CaMg2Pt3 in No. 123, cell parameters taken from CaMg2Au3 | PET-OMat-S (machine-learned potential) (remark: without LO-TO splitting) | highest zone-center phonon frequency 238 cm-1
MnPd5 in Cmmm | PET-OMat-S (machine-learned potential) (remark: without LO-TO splitting) | highest zone-center phonon frequency 205 cm-1
Rh3PtGa2 in No. 164, cell parameters taken from Rh3NiGa2 | HSE06 hybrid DFT (remark: without LO-TO splitting) | highest zone-center phonon frequency 271 cm-1
Al2RuCu in No. 225 | DFT-LDA (remark: without LO-TO splitting) | highest zone-center phonon frequency 331 cm-1
VIr2Zn in No. 123, (001) biaxial strain, ε = -1% | r2SCAN meta-GGA (remark: without LO-TO splitting) | highest zone-center phonon frequency 297 cm-1
Pd2Ni4ZnCd5 in I4/mmm, at 1.5 GPa | r2SCAN meta-GGA (remark: without LO-TO splitting) | highest zone-center phonon frequency 237 cm-1
Mg2Zn3Se4Te in Imm2, at 2 GPa | r2SCAN meta-GGA (remark: without LO-TO splitting) | highest zone-center phonon frequency 345 cm-1
SnZnTe2 in P3m1 | DFT-LDA (remark: without LO-TO splitting) | highest zone-center phonon frequency 217 cm-1
In4AlPAs4 in Imm2, +3% uniaxial strain along [100], other dimensions held | DFT (PBEsol) (remark: without LO-TO splitting) | highest zone-center phonon frequency 333 cm-1
Re3SnS6Se2 in No. 156 | rVV10 (remark: without LO-TO splitting) | highest zone-center phonon frequency 384 cm-1
Nb5Mn in No. 65 | DFT (PBEsol) (remark: without LO-TO splitting) | highest zone-center phonon frequency 256 cm-1
Ca4AsP11 in P1, +1% biaxial strain in the (100) plane | r2SCAN meta-GGA (remark: without LO-TO splitting) | highest zone-center phonon frequency 468 cm-1